Relaxed structures from a DFT study of B on Ga's site next to Sc on Ga's site in GaN (P63mc)

They can include metastable forms and reference structures, such as a clean host or a free molecule. Learned potentials proposed many of the starting structures, and made any amorphous part.

A periodic cell (BGa148N150Sc, charge +1, net moment 1 μB), relaxed in HSE06:
300
Lattice="15.9242 0 0 -7.9621 13.7908 0 0 0 15.534" pbc="T T T"
Ga 0 1.837 0.001
Ga 3.188 1.838 0.003
Ga 6.369 1.839 0.003
Ga 9.551 1.838 0.003
Ga 12.738 1.837 0.001
Ga 1.592 4.595 -0.001
Ga 4.777 4.601 0.001
Ga 7.962 4.601 0.001
Ga 11.146 4.595 -0.001
Ga 6.369 7.359 0
Ga 4.777 10.117 0.002
Ga 7.962 10.117 0.002
Ga -6.364 12.87 0.003
Ga -3.186 12.875 0.004
Ga 0 12.875 0.004
Ga 3.179 12.87 0.003
Ga 6.369 12.872 0.004
N -1.593 4.589 1.949
N -3.187 7.347 1.945
N 0.001 7.347 1.945
N -1.593 10.104 1.946
N 0.002 1.833 1.955
N 3.193 1.832 1.96
N 6.369 1.836 1.962
N 9.546 1.832 1.96
N 12.736 1.833 1.955
N 1.594 4.591 1.952
N 4.777 4.6 1.954
N 7.961 4.6 1.954
N 11.144 4.591 1.952
N 3.184 7.358 1.951
N 6.369 7.359 1.953
N 9.555 7.358 1.951
N -4.776 10.122 1.955
N 1.59 10.122 1.955
N 4.776 10.117 1.955
N 7.963 10.117 1.955
N -6.358 12.866 1.962
N -3.18 12.87 1.958
N -0.006 12.87 1.958
N 3.173 12.866 1.962
N 6.369 12.869 1.959
Ga 1.595 0.917 2.59
Ga 4.782 0.913 2.602
Ga 7.957 0.913 2.602
Ga 11.144 0.917 2.59
Ga 14.331 0.917 2.59
Ga 0.001 3.672 2.586
Ga 3.188 3.675 2.586
Ga 6.369 3.682 2.586
Ga 9.55 3.675 2.586
Ga 12.738 3.672 2.586
Ga -1.593 6.427 2.577
Ga 1.596 6.43 2.581
Ga 4.777 6.44 2.586
Ga 7.961 6.44 2.586
Ga 11.143 6.43 2.581
Ga -3.19 9.183 2.571
Ga 0.005 9.183 2.571
Ga 3.184 9.196 2.584
Ga 6.369 9.197 2.587
Ga 9.554 9.196 2.584
Ga -1.593 11.941 2.575
Ga -4.764 11.956 2.607
Ga 1.579 11.956 2.607
Ga 4.773 11.954 2.593
Ga 7.966 11.954 2.593
N 1.599 0.915 4.545
N 11.14 0.915 4.545
N 14.331 0.917 4.544
N 0.002 3.669 4.54
N 3.192 3.669 4.542
N 6.369 3.684 4.54
N 9.546 3.669 4.542
N 12.736 3.669 4.54
N -1.593 6.422 4.532
N 1.6 6.424 4.534
N 4.777 6.441 4.541
N 7.961 6.441 4.54
N 11.139 6.424 4.534
N -3.194 9.174 4.527
N 0.009 9.174 4.527
N 3.181 9.199 4.54
N 6.369 9.201 4.541
N 9.557 9.199 4.54
N -1.593 11.913 4.535
N 4.791 0.898 4.57
N 7.948 0.898 4.57
N -4.737 11.964 4.581
N 1.551 11.964 4.582
N 4.765 11.959 4.551
N 7.974 11.959 4.551
Ga -1.593 10.079 5.122
Ga 0.002 1.832 5.176
Ga 3.19 1.831 5.173
Ga 9.549 1.831 5.173
Ga 12.736 1.832 5.176
Ga 6.369 1.856 5.179
Ga -1.593 4.583 5.172
Ga 1.596 4.586 5.17
Ga 4.776 4.604 5.174
Ga 7.962 4.604 5.174
Ga 11.143 4.586 5.17
Ga -3.189 7.332 5.157
Ga 0.004 7.332 5.157
Ga 3.183 7.357 5.172
Ga 6.369 7.362 5.175
Ga 9.555 7.357 5.172
Ga -4.774 10.111 5.167
Ga 1.588 10.111 5.167
Ga 4.775 10.117 5.174
Ga 7.963 10.117 5.174
Ga -6.351 12.871 5.187
Ga -3.124 12.856 5.221
Ga -0.062 12.856 5.221
Ga 3.165 12.871 5.187
Ga 6.369 12.871 5.179
N 0.008 1.824 7.131
N 3.2 1.823 7.129
N 9.539 1.823 7.129
N 12.731 1.824 7.131
N 6.369 1.882 7.133
N -1.593 4.577 7.127
N 1.598 4.579 7.125
N 4.772 4.611 7.128
N 7.966 4.611 7.128
N 11.141 4.579 7.125
N -3.194 7.311 7.112
N 0.008 7.311 7.112
N 3.179 7.365 7.128
N 6.369 7.367 7.129
N 9.56 7.365 7.128
N -1.593 9.833 7.066
N -4.772 10.126 7.121
N 1.586 10.126 7.121
N 4.774 10.123 7.127
N 7.964 10.123 7.127
N -6.298 12.863 7.144
N 3.113 12.863 7.144
N 6.369 12.866 7.134
N -2.923 12.829 7.233
N -0.262 12.829 7.233
Ga 1.602 0.914 7.773
Ga 11.137 0.914 7.773
Ga 14.331 0.915 7.767
Ga 4.798 0.974 7.783
Ga 7.941 0.974 7.783
Ga 0.003 3.665 7.765
Ga 3.192 3.677 7.766
Ga 6.369 3.718 7.771
Ga 9.547 3.677 7.766
Ga 12.736 3.665 7.765
Ga -1.593 6.412 7.761
Ga 1.609 6.412 7.765
Ga 11.13 6.412 7.765
Ga 4.776 6.451 7.765
Ga 7.962 6.451 7.765
Ga -3.265 9.126 7.762
Ga 0.079 9.126 7.762
Ga 3.192 9.204 7.764
Ga 6.369 9.207 7.765
Ga 9.547 9.204 7.764
Ga -4.688 11.945 7.787
Ga 1.502 11.945 7.787
Ga 4.754 11.957 7.765
Ga 7.985 11.957 7.765
B -1.593 12.53 7.914
N -1.593 12.202 9.366
N 1.596 0.925 9.722
N 11.143 0.925 9.722
N 14.331 0.921 9.719
N 4.768 0.978 9.721
N 7.97 0.977 9.721
N 0.001 3.675 9.718
N 3.186 3.689 9.717
N 6.369 3.705 9.721
N 9.553 3.689 9.717
N 12.738 3.675 9.718
N -1.593 6.434 9.714
N 1.602 6.425 9.716
N 4.778 6.447 9.717
N 7.961 6.447 9.717
N 11.136 6.425 9.716
N -3.258 9.155 9.69
N 0.073 9.155 9.69
N 3.202 9.2 9.715
N 6.369 9.204 9.717
N 9.537 9.2 9.715
N -4.761 11.957 9.724
N 1.575 11.957 9.724
N 4.771 11.96 9.717
N 7.967 11.96 9.717
Sc -1.593 10.217 10.21
Ga -3.201 12.939 10.311
Ga 0.015 12.938 10.312
Ga -0.003 1.839 10.359
Ga 12.741 1.839 10.359
Ga 3.169 1.866 10.367
Ga 6.369 1.88 10.369
Ga 9.57 1.866 10.367
Ga -1.593 4.591 10.354
Ga 1.592 4.595 10.359
Ga 4.774 4.614 10.36
Ga 7.965 4.614 10.36
Ga 11.147 4.595 10.359
Ga -3.197 7.333 10.356
Ga 0.011 7.333 10.356
Ga 3.186 7.36 10.355
Ga 6.369 7.366 10.356
Ga 9.552 7.36 10.355
Ga -4.809 10.108 10.362
Ga 1.623 10.108 10.362
Ga 4.785 10.121 10.358
Ga 7.954 10.121 10.358
Ga -6.37 12.879 10.356
Ga 3.185 12.879 10.356
Ga 6.369 12.875 10.354
N 0 1.838 12.31
N 3.184 1.843 12.314
N 9.555 1.843 12.314
N 12.738 1.838 12.31
N 6.369 1.851 12.312
N -1.593 4.596 12.306
N 1.592 4.598 12.31
N 4.776 4.603 12.311
N 7.963 4.603 12.311
N 11.146 4.598 12.31
N -3.185 7.357 12.305
N -0.001 7.357 12.305
N 3.183 7.361 12.307
N 6.369 7.362 12.308
N 9.556 7.361 12.307
N -4.779 10.117 12.306
N -1.593 10.136 12.296
N 1.593 10.117 12.306
N 4.777 10.119 12.31
N 7.962 10.119 12.31
N -6.365 12.875 12.306
N -3.168 12.875 12.264
N -0.018 12.875 12.264
N 3.179 12.875 12.306
N 6.369 12.872 12.308
Ga 4.779 0.926 12.94
Ga 7.959 0.926 12.94
Ga 14.331 0.92 12.947
Ga 0 3.677 12.946
Ga 12.739 3.677 12.946
Ga -1.593 6.434 12.941
Ga 1.594 6.437 12.945
Ga 4.777 6.443 12.946
Ga 7.962 6.443 12.946
Ga 11.145 6.437 12.945
Ga -3.181 9.199 12.937
Ga -0.005 9.199 12.937
Ga 3.187 9.198 12.949
Ga 6.369 9.2 12.947
Ga 9.552 9.198 12.949
Ga -4.77 11.958 12.931
Ga 1.585 11.958 12.931
Ga 4.775 11.956 12.947
Ga 7.964 11.956 12.947
Ga 1.592 0.922 12.95
Ga 11.147 0.922 12.95
Ga 3.185 3.683 12.952
Ga 6.369 3.69 12.952
Ga 9.553 3.683 12.952
Ga -1.593 11.961 12.957
N 1.595 0.918 14.903
N 4.779 0.918 14.893
N 7.959 0.918 14.893
N 11.143 0.918 14.903
N 14.331 0.919 14.9
N 0.001 3.675 14.898
N 3.187 3.677 14.902
N 6.369 3.679 14.903
N 9.552 3.677 14.902
N 12.738 3.675 14.898
N -1.593 6.434 14.893
N 1.594 6.435 14.896
N 4.777 6.44 14.898
N 7.961 6.439 14.898
N 11.145 6.435 14.896
N -3.187 9.194 14.892
N 0.001 9.194 14.892
N 3.183 9.199 14.9
N 6.369 9.199 14.9
N 9.555 9.198 14.9
N -4.77 11.957 14.886
N -1.593 11.958 14.9
N 1.584 11.957 14.886
N 4.774 11.956 14.901
N 7.965 11.956 14.901
Ga -1.593 4.594 15.53
Ga -3.186 7.352 15.526
Ga 0 7.352 15.526
Ga 3.184 7.358 15.532
Ga 9.554 7.358 15.532
Ga -4.776 10.119 15.531
Ga -1.593 10.11 15.523
Ga 1.591 10.119 15.531

A periodic cell (BGa148N150Sc), relaxed in HSE06:
300
Lattice="15.9242 0 0 -7.9621 13.7908 0 0 0 15.534" pbc="T T T"
Ga 0.001 1.838 -0.001
Ga 12.738 1.838 -0.001
Ga -1.593 4.598 0
Ga 1.593 4.596 0.001
Ga 4.777 4.596 0
Ga 7.962 4.596 0
Ga 11.146 4.596 0.001
Ga -3.186 7.358 0.005
Ga 0 7.358 0.005
Ga 3.184 7.356 0.001
Ga 6.369 7.356 0
Ga 9.555 7.356 0.001
Ga -4.774 10.117 0.002
Ga 1.588 10.117 0.002
Ga 4.777 10.115 0
Ga 7.962 10.115 0
Ga 6.369 12.872 0
N -1.593 10.113 1.944
N -3.185 12.873 1.947
N -0.001 12.873 1.947
N 0.001 1.838 1.954
N 3.191 1.835 1.955
N 6.369 1.833 1.955
N 9.548 1.835 1.955
N 12.738 1.838 1.953
N -1.593 4.598 1.954
N 1.593 4.597 1.956
N 4.777 4.597 1.953
N 7.962 4.597 1.953
N 11.146 4.597 1.956
N -3.185 7.363 1.962
N -0.001 7.363 1.962
N 3.184 7.356 1.954
N 6.369 7.356 1.953
N 9.555 7.356 1.954
N -4.771 10.119 1.962
N 1.586 10.119 1.962
N 4.776 10.116 1.954
N 7.963 10.116 1.954
N -6.363 12.869 1.955
N 3.178 12.869 1.955
N 6.369 12.871 1.955
Ga 1.595 0.919 2.588
Ga 4.78 0.911 2.6
Ga 7.959 0.911 2.6
Ga 11.144 0.919 2.588
Ga 14.331 0.92 2.589
Ga 0 3.678 2.589
Ga 3.186 3.675 2.59
Ga 6.369 3.675 2.586
Ga 9.553 3.675 2.59
Ga 12.739 3.678 2.589
Ga -1.593 6.437 2.591
Ga 1.591 6.438 2.591
Ga 4.777 6.437 2.589
Ga 7.962 6.437 2.589
Ga 11.148 6.438 2.591
Ga -3.174 9.203 2.606
Ga -0.011 9.203 2.606
Ga 3.182 9.196 2.587
Ga 6.369 9.196 2.588
Ga 9.557 9.196 2.587
Ga -1.593 11.95 2.574
Ga -4.768 11.958 2.602
Ga 1.582 11.958 2.602
Ga 4.774 11.955 2.591
Ga 7.965 11.955 2.59
N 1.595 0.919 4.542
N 11.144 0.919 4.542
N 14.331 0.921 4.543
N 0 3.678 4.543
N 3.186 3.672 4.545
N 6.369 3.676 4.539
N 9.553 3.672 4.545
N 12.739 3.678 4.543
N -1.593 6.437 4.542
N 1.588 6.44 4.546
N 4.776 6.437 4.542
N 7.963 6.437 4.542
N 11.151 6.44 4.546
N 3.182 9.197 4.539
N 6.369 9.197 4.541
N 9.556 9.197 4.539
N -1.593 11.949 4.51
N 4.77 11.957 4.546
N 7.969 11.957 4.546
N 4.783 0.899 4.561
N 7.956 0.899 4.561
N -3.164 9.213 4.572
N -0.021 9.213 4.572
N -4.754 11.964 4.563
N 1.568 11.964 4.563
Ga 0.002 1.838 5.177
Ga 3.191 1.829 5.18
Ga 6.369 1.84 5.178
Ga 9.547 1.829 5.18
Ga 12.737 1.838 5.177
Ga -1.593 4.599 5.179
Ga 1.593 4.597 5.178
Ga 4.777 4.597 5.176
Ga 7.962 4.597 5.176
Ga 11.146 4.597 5.178
Ga -3.179 7.365 5.178
Ga -0.007 7.365 5.178
Ga 3.183 7.358 5.177
Ga 6.369 7.357 5.178
Ga 9.556 7.358 5.177
Ga -4.778 10.118 5.175
Ga 1.593 10.118 5.175
Ga 4.776 10.116 5.176
Ga 7.963 10.116 5.176
Ga -3.138 12.849 5.222
Ga -0.048 12.849 5.222
Ga -6.356 12.873 5.183
Ga 3.171 12.873 5.183
Ga 6.369 12.873 5.179
Ga -1.593 10.17 5.251
N 0.007 1.835 7.132
N 3.215 1.804 7.133
N 6.369 1.847 7.126
N 9.524 1.804 7.133
N 12.732 1.835 7.132
N -1.593 4.604 7.133
N 1.595 4.597 7.131
N 4.777 4.597 7.129
N 7.962 4.597 7.129
N 11.144 4.597 7.131
N -3.169 7.393 7.129
N -0.016 7.393 7.129
N 3.182 7.36 7.13
N 6.369 7.358 7.131
N 9.557 7.36 7.13
N -4.786 10.12 7.12
N 1.601 10.12 7.12
N 4.776 10.118 7.128
N 7.963 10.118 7.128
N -6.317 12.865 7.137
N 3.132 12.865 7.137
N 6.369 12.869 7.133
N -2.957 12.758 7.202
N -0.228 12.758 7.202
N -1.593 10.381 7.257
Ga 1.606 0.914 7.767
Ga 4.825 0.873 7.764
Ga 7.914 0.873 7.764
Ga 11.133 0.914 7.767
Ga 14.332 0.919 7.766
Ga 0.001 3.678 7.767
Ga 3.193 3.663 7.763
Ga 6.369 3.68 7.766
Ga 9.545 3.663 7.763
Ga 12.738 3.678 7.767
Ga -1.593 6.449 7.768
Ga 1.585 6.448 7.764
Ga 4.775 6.437 7.765
Ga 7.964 6.437 7.765
Ga 11.154 6.448 7.764
Ga 3.186 9.199 7.766
Ga 6.369 9.2 7.765
Ga 9.553 9.199 7.766
Ga -3.184 9.251 7.753
Ga -0.001 9.251 7.753
Ga -4.696 11.943 7.764
Ga 1.511 11.943 7.764
B -1.593 12.028 7.775
Ga 4.757 11.955 7.763
Ga 7.982 11.955 7.763
N -1.593 12.09 9.387
N 1.593 0.92 9.719
N 4.773 0.946 9.71
N 7.966 0.946 9.71
N 11.146 0.92 9.719
N 14.332 0.92 9.718
N 0 3.675 9.72
N 3.187 3.676 9.715
N 6.369 3.686 9.717
N 9.552 3.676 9.715
N 12.739 3.675 9.72
N -1.593 6.435 9.721
N 1.603 6.419 9.716
N 4.779 6.436 9.718
N 7.96 6.436 9.718
N 11.135 6.419 9.716
N -3.273 9.146 9.689
N 0.088 9.146 9.689
N 3.209 9.192 9.717
N 6.369 9.195 9.718
N 9.53 9.192 9.717
N -4.769 11.949 9.713
N 1.584 11.949 9.713
N 4.774 11.956 9.717
N 7.965 11.956 9.717
Sc -1.593 10.175 10.229
Ga 6.369 1.852 10.35
Ga -6.363 12.872 10.348
Ga -3.163 12.893 10.274
Ga -0.022 12.893 10.274
Ga 3.178 12.872 10.348
Ga 0 1.837 10.355
Ga 3.182 1.844 10.351
Ga 9.557 1.843 10.351
Ga 12.739 1.837 10.355
Ga -1.593 4.595 10.355
Ga 1.596 4.589 10.353
Ga 4.776 4.599 10.354
Ga 7.963 4.599 10.354
Ga 11.143 4.589 10.353
Ga -3.202 7.336 10.351
Ga 0.017 7.336 10.351
Ga 3.188 7.353 10.354
Ga 6.369 7.357 10.354
Ga 9.551 7.353 10.354
Ga -4.81 10.105 10.352
Ga 1.625 10.105 10.352
Ga 4.786 10.117 10.356
Ga 7.953 10.117 10.356
Ga 6.369 12.873 10.351
N 0.001 1.837 12.309
N 3.186 1.837 12.305
N 6.369 1.842 12.3
N 9.553 1.837 12.305
N 12.738 1.837 12.309
N -1.593 4.596 12.31
N 1.594 4.594 12.309
N 4.777 4.597 12.308
N 7.962 4.597 12.308
N 11.145 4.594 12.309
N -3.187 7.353 12.307
N 0.001 7.352 12.307
N 3.184 7.356 12.309
N 6.369 7.356 12.309
N 9.554 7.356 12.309
N -4.781 10.111 12.304
N -1.593 10.122 12.324
N 1.596 10.111 12.304
N 4.778 10.115 12.31
N 7.961 10.115 12.31
N -6.365 12.871 12.303
N -3.166 12.863 12.251
N -0.019 12.863 12.251
N 3.18 12.871 12.303
N 6.369 12.871 12.306
Ga 1.594 0.918 12.942
Ga 4.781 0.911 12.923
Ga 7.958 0.911 12.923
Ga 11.145 0.918 12.943
Ga 14.332 0.919 12.944
Ga 0 3.677 12.945
Ga 3.186 3.675 12.945
Ga 6.369 3.677 12.944
Ga 9.553 3.675 12.945
Ga 12.738 3.677 12.945
Ga -1.593 6.436 12.945
Ga 1.593 6.434 12.946
Ga 4.777 6.436 12.944
Ga 7.962 6.436 12.944
Ga 11.146 6.434 12.946
Ga -3.184 9.195 12.942
Ga -0.002 9.195 12.942
Ga 3.186 9.194 12.948
Ga 6.369 9.195 12.946
Ga 9.553 9.194 12.948
Ga -4.766 11.953 12.921
Ga 1.58 11.953 12.921
Ga 4.774 11.954 12.943
Ga 7.965 11.954 12.943
Ga -1.593 11.954 12.95
N 1.594 0.918 14.898
N 4.778 0.915 14.882
N 7.961 0.915 14.882
N 11.145 0.918 14.898
N 14.331 0.919 14.898
N 0 3.677 14.899
N 3.185 3.676 14.899
N 6.369 3.675 14.899
N 9.554 3.676 14.899
N 12.739 3.677 14.899
N -1.593 6.438 14.901
N 1.591 6.435 14.901
N 4.777 6.436 14.898
N 7.962 6.436 14.898
N 11.147 6.435 14.901
N -3.189 9.193 14.898
N 0.003 9.193 14.898
N 3.183 9.196 14.902
N 6.369 9.195 14.9
N 9.556 9.196 14.902
N -4.772 11.953 14.882
N -1.593 11.957 14.898
N 1.586 11.953 14.882
N 4.775 11.954 14.898
N 7.964 11.954 14.898
Ga 3.189 1.835 15.531
Ga 6.369 1.833 15.529
Ga 9.55 1.835 15.531
Ga -1.593 10.111 15.524
Ga -6.364 12.869 15.531
Ga -3.187 12.874 15.531
Ga 0.001 12.874 15.531
Ga 3.178 12.869 15.531

A periodic cell (BGa148N150Sc, charge +1, net moment 1 μB), relaxed in DD-r2SCAN (18.4% exact exchange):
300
Lattice="15.8551 0 0 -7.9275 13.7309 0 0 0 15.4707" pbc="T T T"
Ga 0 1.829 0
Ga 3.174 1.83 0.003
Ga 6.341 1.831 0.002
Ga 9.509 1.83 0.003
Ga 12.683 1.829 0
Ga 4.756 4.581 0.001
Ga 7.927 4.581 0.001
Ga 6.341 7.327 -0.001
Ga 4.756 10.073 0.001
Ga 7.927 10.073 0.001
Ga -6.337 12.814 0.003
Ga -3.173 12.819 0.004
Ga 0 12.819 0.004
Ga 3.165 12.814 0.003
Ga 6.341 12.816 0.003
N 0.002 1.825 1.945
N 12.681 1.825 1.945
N -1.586 4.569 1.94
N 1.587 4.571 1.943
N 4.756 4.58 1.945
N 7.927 4.58 1.945
N 11.096 4.571 1.943
N -3.173 7.315 1.937
N 0.001 7.315 1.937
N 3.17 7.326 1.942
N 6.341 7.327 1.944
N 9.513 7.326 1.942
N -4.756 10.078 1.947
N -1.586 10.061 1.937
N 1.583 10.078 1.947
N 4.755 10.073 1.946
N 7.928 10.073 1.946
N -3.167 12.815 1.949
N -0.006 12.815 1.949
N 6.341 12.813 1.949
N 3.179 1.825 1.951
N 6.341 1.828 1.953
N 9.504 1.825 1.951
N -6.331 12.81 1.953
N 3.159 12.81 1.953
Ga 1.588 0.913 2.579
Ga 4.76 0.909 2.591
Ga 7.922 0.909 2.591
Ga 11.095 0.913 2.579
Ga 14.269 0.913 2.578
Ga 0 3.656 2.575
Ga 3.174 3.659 2.575
Ga 6.341 3.666 2.575
Ga 9.509 3.659 2.575
Ga 12.682 3.656 2.575
Ga -1.586 6.399 2.566
Ga 1.589 6.402 2.57
Ga 4.756 6.412 2.575
Ga 7.926 6.412 2.575
Ga 11.094 6.402 2.57
Ga -3.176 9.144 2.56
Ga 0.004 9.144 2.56
Ga 3.17 9.156 2.573
Ga 6.341 9.157 2.576
Ga 9.512 9.156 2.573
Ga -4.744 11.904 2.596
Ga -1.586 11.889 2.564
Ga 1.572 11.904 2.596
Ga 4.752 11.902 2.582
Ga 7.931 11.902 2.582
N 1.591 0.911 4.526
N 4.769 0.895 4.55
N 7.914 0.895 4.55
N 11.092 0.911 4.526
N 14.269 0.913 4.524
N 0.002 3.653 4.52
N 3.178 3.653 4.522
N 6.341 3.668 4.521
N 9.505 3.653 4.522
N 12.681 3.653 4.52
N -1.586 6.394 4.513
N 1.593 6.397 4.515
N 4.756 6.413 4.521
N 7.927 6.413 4.521
N 11.09 6.397 4.515
N -3.18 9.134 4.508
N 0.008 9.134 4.508
N 3.167 9.159 4.52
N 6.341 9.161 4.522
N 9.515 9.159 4.52
N -1.586 11.863 4.515
N 4.744 11.907 4.531
N 7.939 11.907 4.531
N -4.717 11.912 4.561
N 1.545 11.912 4.561
Ga 1.589 4.566 5.149
Ga 11.094 4.566 5.149
Ga -3.176 7.3 5.136
Ga 0.003 7.3 5.136
Ga -1.586 10.038 5.101
Ga -4.754 10.067 5.145
Ga 1.581 10.067 5.145
Ga 0.002 1.824 5.154
Ga 3.175 1.824 5.151
Ga 6.341 1.848 5.158
Ga 9.507 1.824 5.151
Ga 12.681 1.824 5.154
Ga -1.586 4.564 5.15
Ga 4.755 4.584 5.152
Ga 7.928 4.584 5.152
Ga 3.169 7.325 5.15
Ga 6.341 7.33 5.153
Ga 9.513 7.325 5.15
Ga 4.755 10.073 5.152
Ga 7.928 10.073 5.152
Ga -6.324 12.816 5.165
Ga -3.112 12.801 5.198
Ga -0.061 12.801 5.198
Ga 3.152 12.816 5.165
Ga 6.341 12.815 5.157
N -1.586 9.795 7.039
N 0.007 1.816 7.101
N 3.185 1.816 7.098
N 9.498 1.816 7.098
N 12.676 1.816 7.101
N 6.341 1.873 7.103
N -1.586 4.558 7.097
N 1.59 4.559 7.095
N 4.751 4.591 7.098
N 7.931 4.591 7.098
N 11.093 4.559 7.095
N -3.18 7.281 7.082
N 0.007 7.281 7.082
N 3.165 7.333 7.098
N 6.341 7.335 7.099
N 9.518 7.333 7.098
N -4.753 10.082 7.09
N 1.58 10.082 7.09
N 4.754 10.079 7.097
N 7.929 10.079 7.097
N -6.272 12.808 7.114
N 3.1 12.808 7.114
N 6.341 12.811 7.104
N -2.916 12.774 7.199
N -0.257 12.774 7.199
Ga 1.594 0.911 7.74
Ga 11.089 0.911 7.74
Ga 14.269 0.911 7.735
Ga 4.775 0.97 7.75
Ga 7.908 0.97 7.75
Ga 0.002 3.649 7.733
Ga 12.68 3.649 7.733
Ga 3.177 3.662 7.734
Ga 6.341 3.702 7.738
Ga 9.505 3.662 7.734
Ga -1.586 6.385 7.729
Ga 1.601 6.384 7.733
Ga 4.755 6.423 7.733
Ga 7.928 6.423 7.733
Ga 11.082 6.384 7.733
Ga -3.253 9.087 7.731
Ga 0.081 9.087 7.73
Ga 3.179 9.164 7.732
Ga 6.341 9.167 7.733
Ga 9.504 9.164 7.732
Ga 4.733 11.906 7.732
Ga 7.949 11.906 7.732
Ga -4.669 11.893 7.754
Ga 1.497 11.893 7.754
B -1.586 12.474 7.88
N -1.586 12.152 9.33
N -3.25 9.112 9.649
N 0.077 9.112 9.649
N 1.588 0.921 9.682
N 11.094 0.921 9.682
N 14.269 0.917 9.679
N 4.747 0.973 9.68
N 7.936 0.973 9.68
N 0.001 3.659 9.677
N 3.172 3.673 9.676
N 6.341 3.688 9.68
N 9.511 3.673 9.676
N 12.682 3.659 9.677
N -1.586 6.406 9.673
N 1.595 6.396 9.675
N 4.757 6.419 9.677
N 7.926 6.419 9.677
N 11.087 6.396 9.675
N 3.188 9.16 9.674
N 6.341 9.163 9.676
N 9.494 9.16 9.674
N -4.74 11.904 9.683
N 1.568 11.904 9.683
N 4.75 11.908 9.676
N 7.933 11.908 9.676
Sc -1.586 10.172 10.168
Ga -0.003 1.831 10.316
Ga 12.686 1.831 10.316
Ga 3.155 1.857 10.324
Ga 6.341 1.872 10.325
Ga 9.528 1.857 10.324
Ga -1.586 4.571 10.311
Ga 1.585 4.574 10.316
Ga 4.753 4.594 10.317
Ga 7.93 4.594 10.317
Ga 11.098 4.574 10.316
Ga -3.184 7.299 10.314
Ga 0.012 7.299 10.314
Ga 3.172 7.327 10.312
Ga 6.341 7.333 10.313
Ga 9.51 7.327 10.312
Ga -4.79 10.064 10.32
Ga 1.618 10.064 10.32
Ga 4.764 10.077 10.316
Ga 7.919 10.077 10.316
Ga -6.343 12.823 10.313
Ga 3.17 12.823 10.313
Ga 6.341 12.819 10.311
Ga -3.188 12.882 10.27
Ga 0.015 12.882 10.27
N -3.154 12.819 12.214
N -0.018 12.819 12.214
N 0 1.83 12.259
N 3.17 1.835 12.263
N 6.341 1.842 12.26
N 9.513 1.835 12.263
N 12.683 1.83 12.259
N -1.586 4.576 12.255
N 1.585 4.577 12.259
N 4.755 4.583 12.26
N 7.928 4.583 12.26
N 11.098 4.577 12.259
N -3.172 7.324 12.254
N -0.001 7.324 12.254
N 3.169 7.329 12.256
N 6.341 7.33 12.257
N 9.514 7.329 12.256
N -4.759 10.073 12.256
N -1.586 10.09 12.251
N 1.586 10.073 12.256
N 4.756 10.075 12.259
N 7.927 10.075 12.259
N -6.337 12.819 12.255
N 3.165 12.819 12.255
N 6.341 12.816 12.256
Ga 1.585 0.917 12.897
Ga 4.758 0.922 12.887
Ga 7.924 0.922 12.887
Ga 11.098 0.917 12.897
Ga 14.269 0.916 12.894
Ga -0.001 3.661 12.893
Ga 3.171 3.667 12.898
Ga 6.341 3.674 12.899
Ga 9.512 3.667 12.898
Ga 12.683 3.661 12.893
Ga -1.586 6.406 12.889
Ga 1.587 6.409 12.892
Ga 4.756 6.415 12.892
Ga 7.927 6.415 12.892
Ga 11.096 6.409 12.892
Ga -3.168 9.158 12.885
Ga -0.004 9.158 12.885
Ga 3.173 9.157 12.896
Ga 6.341 9.16 12.894
Ga 9.51 9.157 12.896
Ga -4.75 11.905 12.879
Ga -1.586 11.909 12.905
Ga 1.577 11.905 12.879
Ga 4.754 11.905 12.894
Ga 7.929 11.905 12.894
N 1.588 0.914 14.841
N 4.758 0.913 14.831
N 7.924 0.913 14.831
N 11.095 0.914 14.841
N 14.269 0.915 14.838
N 0 3.659 14.836
N 3.173 3.661 14.841
N 6.341 3.663 14.841
N 9.51 3.661 14.841
N 12.682 3.659 14.836
N -1.586 6.406 14.832
N 1.587 6.406 14.834
N 4.756 6.411 14.836
N 7.927 6.411 14.836
N 11.096 6.406 14.834
N -3.174 9.154 14.832
N 0.001 9.154 14.832
N 3.169 9.158 14.839
N 6.341 9.159 14.838
N 9.514 9.158 14.839
N -4.749 11.905 14.825
N -1.586 11.906 14.839
N 1.577 11.905 14.825
N 4.753 11.904 14.839
N 7.93 11.904 14.839
Ga -1.586 4.574 15.467
Ga 1.585 4.575 15.469
Ga 11.098 4.575 15.469
Ga -3.173 7.32 15.462
Ga 0 7.32 15.462
Ga 3.17 7.326 15.469
Ga 9.512 7.326 15.469
Ga -4.756 10.075 15.467
Ga -1.586 10.066 15.46
Ga 1.584 10.075 15.467
